compound & space group & system & functional & remark & work function minus that of the bare surface [eV] \\
\hline
Cu & No. 225 & manganese as a solute on the (111) face, surface: unreconstructed (557), step type: A, terrace width: 12.4 Å, step length per Mn: 7.6 Å, substitution site: step-foot Cu (top layer) & DFT-PBEsol & converged only to about 0.04 eV & 0.07 \\
Ru & No. 194 & gold as a solute on the (0001) face, stepped (011̄9), unreconstructed, step type: A (close-packed, square microfacet), step sequence: alternating A/B, avg. terrace width: 10.5 Å, Au line density: 1 per 8.1 Å of step, Au adatom site: terrace fcc hollow & DFT-PBEsol & converged only to about 0.04 eV & -0.11 \\
Mo & No. 229 & copper as a solute on the (110) face, Cu incorporated in the step-edge row by replacing one Mo, Cu–Cu spacing 8.1 Å along the step, steps running along [11̄1] between 11.5 Å terraces on non-reconstructed vicinal (5 4 1̄) & DFT-PBEsol & converged only to about 0.04 eV & -0.02 \\
Pd & Fm-3m & solute In on the (111) surface, unreconstructed, with the B step (close-packed, with a triangular microfacet), on the vicinal (332) surface with terraces 12.7 Å wide, one In per 8.2 Å of step, with In as an adatom on the terrace, in an hcp hollow & DFT-PBEsol & converged only to about 0.04 eV & -0.40 \\
Pt & No. 225 & O adatom on the (111) surface, unreconstructed vicinal (332), close-packed B-type steps (triangular microfacet), terrace width 12.8 Å, one O per 8.3 Å of step length, O in an fcc site at the step, bound to 2 step-edge and 1 terrace Pt & DFT-PBEsol & converged only to about 0.04 eV & 0.10 \\